Calculated properties

Within r2SCAN, Bi on B's site in Al7BN8 in Cm (an ordered alloy) is found to have a d_min(Bi–N), q = +2 of 2.11 Å, a Bi off-site displacement, q = +2 of 0.09 Å, a d_min(Bi–N), q = +1 of 2.20 Å, a Bi off-site displacement, q = +1 of 0.11 Å, a d_min(Bi–N), q = 0 of 2.28 Å and a Bi off-site displacement, q = 0 of 0.12 Å.